Simulation summary

vdW-DF2 predicts that pyridine adsorbed on the clean Ni(100) surface (coverage 1.04 per nm², intact) has a minimum N-Ni distance between adsorbate N and surface Ni of 1.99 angstrom.